Compound & System & Theory & Remark & Core-level Ga 2p binding-energy shift (relative to its element's mean in the defect-free film) [eV] \\
\hline
amorphous InGaZnO$_{4}$ generated with a cooling rate of 3 K/ps & Ga atom (neighbours O at 1.81, 1.83, 1.86 and 1.88 Å; nearest metal In at 2.91 Å), undefected host, quenched structure no. 2 & HSE06 ΔSCF on r²SCAN geometries & not checked against measurements; a learned potential made the glass & -0.23 \\